Calculated properties

r2SCAN+rVV10 predicts that orthorhombic Ba₂CuO₂I (Pmmn) has a magnetization M of 0.00 μ_B/atom.
r2SCAN gives tetragonal SrTa₂O₆ (P4/mmm) a magnetization M of 0.00 μ_B/atom.
r2SCAN predicts that cubic BaPt (Pm-3m) has a magnetization M of 0.00 μ_B/atom.
r2SCAN gives rhombohedral SrGaC₃ (R-3m) a magnetization M of 0.00 μ_B/atom.
PBEsol gives orthorhombic TiSnSb (Pnma) a magnetization M of 0.00 μ_B/atom.
r2SCAN gives Ir2BeB2 (P63/mmc) a magnetization M of 0.00 μ_B/atom.
PBE predicts that CsNi2Cu2Se2 (Cmmm) has a magnetization M of 0.00 μ_B/atom.
r2SCAN+rVV10 gives Cu3I2Cl (Pnnm) a magnetization M of 0.00 μ_B/atom.